Calculated properties

When Ag6Cd3Sb4Se9S3 (R3, No. 146) is calculated with r²SCAN, the a-axis lattice thermal conductivity at 300 K (r2SCAN, phonon BTE) is 0.37 W/m·K, the b-axis lattice thermal conductivity at 300 K from the Boltzmann transport equation with r2SCAN is 0.37 W/m·K, the κL along c at 300 K (r2SCAN-BTE) is 0.36 W/m·K, the mean free path above which phonons carry half of the heat at 300 K (Boltzmann transport, r²SCAN) is 23.9 nm, the mean κ_lat at 300 K with no phonon–isotope scattering (r2SCAN phonon BTE) is 0.37 W/m·K and the fractional four-phonon contribution to the inverse lifetime of heat-carrying phonons at 300 K from Boltzmann transport theory at the r2SCAN level is 29.6 %. We ran r²SCAN on Al2AsS4 (P4/nnc, No. 126) and found that its incompressibility is 26 GPa.